* orthorhombic HfPtSi (space group Pnma), antimony-on-silicon substitution (Sb_Si), 1 in 8: GGA-PBEsol substitution energy 1.98 eV
* rock-salt ScS, zinc-on-scandium substitution (Zn_Sc), 1 in 16: HSE (remark: doubtful: it includes the strain energy of another functional's geometry) substitution energy 2.84 eV
* tetragonal CaMg2Y3 (space group P4/mmm), cadmium-on-magnesium substitution (Cd_Mg), 1 in 8: SevenNet-l3i5 (machine-learned potential) substitution energy -0.64 eV
* post-titanite CaGe2O5, selenium-on-germanium substitution (Se_Ge) (6-fold site), 1 in 8: r²SCAN substitution energy 4.72 eV
* tetragonal La2YNi2B2N3 (space group I4/mmm), oxygen-on-nitrogen substitution (O_N) (next to 1 B), 1 in 15: DFT-LDA (remark: doubtful: it includes the strain energy of another functional's geometry) substitution energy -2.03 eV
* cubic Zr6PtPd (space group Pm-3), titanium-on-zirconium substitution (Ti_Zr), 1 in 24: HSE substitution energy 0.09 eV
* NaYSSe (space group R3m), I substituting for Se, 1 in 7: SG4 (remark: doubtful: it includes the strain energy of another functional's geometry) substitution energy 1.23 eV
* fergusonite LuTaO4 (space group C2/c), cobalt-on-tantalum substitution (Co_Ta), 1 in 4: r2SCAN+rVV10 substitution energy 9.48 eV
* Ta5Nb3C8 (space group P4/mmm), Hf substituting for Ta (site 2 of 2), 1 in 10: r²SCAN substitution energy -0.92 eV
* CaNb2Ir2 (space group I4/mmm), Ta substituting for Nb, 1 in 10: HSE substitution energy -0.15 eV
* AuCuInSn3 (space group P3m1), As substituting for Sn (site 4 of 6), 1 in 18: optPBE-vdW (remark: doubtful: it includes the strain energy of another functional's geometry) substitution energy 0.08 eV
* Hf2V3Fe (space group R-3m), Sc substituting for Hf, 1 in 8: GGA-PBEsol substitution energy 0.69 eV
* hexagonal Hf4BiAsP2 (space group P-6m2), yttrium-on-hafnium substitution (Y_Hf) (3-fold site), 1 in 16: rMS-RPBEl (remark: doubtful: it includes the strain energy of another functional's geometry) substitution energy -0.46 eV
* GeSi2 (space group Pmna), Co substituting for Si (next to 4 Si), 1 in 16: PET-OMat-S (machine-learned potential) substitution energy 1.77 eV
* trigonal Pt5Se6Te4 (space group P-3m1), gallium-on-platinum substitution (Ga_Pt) (next to 3 Se and 3 Te), 1 in 20: PET-OMat-S (machine-learned potential) (remark: doubtful: it includes the strain energy of another functional's geometry) substitution energy 0.41 eV
* BaInSnH (space group P3m1), Ge substituting for In, 1 in 9: GGA-PBEsol (remark: doubtful) substitution energy 0.43 eV
* tetragonal ZrTi3N4 (space group I4/mmm), boron-on-nitrogen substitution (B_N) (next to 4 Ti and 2 Zr), 1 in 16: GGA-PBEsol substitution energy 2.81 eV
* monoclinic InAl5As6 (space group C2), gallium-on-indium substitution (Ga_In), 1 in 4: HSE (remark: doubtful: it includes the strain energy of another functional's geometry) substitution energy -0.22 eV
* L12-ordered Fe3Pt, gold-on-iron substitution (Au_Fe), 1 in 24: GGA-PBEsol substitution energy 0.30 eV
* cubic SrPdP (space group P213), indium-on-palladium substitution (In_Pd), 1 in 8: SCAN+rVV10 (remark: doubtful: it includes the strain energy of another functional's geometry) substitution energy 1.79 eV
* Mg3ZrCu4 (space group R-3m), Mo substituting for Zr, 1 in 4: BEEF-vdW (remark: doubtful: it includes the strain energy of another functional's geometry) substitution energy 1.64 eV
* monoclinic Al2AsSb (space group C2/m), silicon-on-antimony substitution (Si_Sb), 1 in 18: HSE substitution energy 0.80 eV
* monoclinic Ba2ZnBi2 (space group C2/c), tin-on-bismuth substitution (Sn_Bi), 1 in 12: vdW-DF3-opt2 (remark: doubtful: it includes the strain energy of another functional's geometry) substitution energy 0.73 eV
* tetragonal NaAg2Cl3 (space group I4/mmm), iodine-on-chlorine substitution (I_Cl) (next to 5 Ag and 1 Na), 1 in 15: GGA-PBEsol substitution energy 0.37 eV